DFT results

compound, space group, system, theory, result
(112̄0) SrMgAgZn surface, "R3m, rhombohedral", slab thickness = 9.3 Å, DFT-r2SCAN, mean distance to the nearest neighbour 2.841 Å; distance between the film's outermost nuclei 7.183 Å; shortest distance between two atoms 2.692 Å
L12 Ni₃Ge, "Pm3̄m, cubic", -, DFT-r2SCAN, density of states within about 0.4 eV of the Fermi level 0.644 states/eV per atom
Ni₅Si₃, "P6₃/mcm, hexagonal", "substitutional Fe on the Ni site (8-fold site), 1-in-20 replacement", DFT-PBEsol, density of states within about 0.4 eV of the Fermi level 0.389 states/eV per atom
Ba₂CdH₆, "I4/mmm, tetragonal", "substitutional Zn on the Cd site, 1-in-5 replacement", HISS, calculated widest gap near the Fermi level 2.796 eV; calculated gap between filled and empty levels 2.796 eV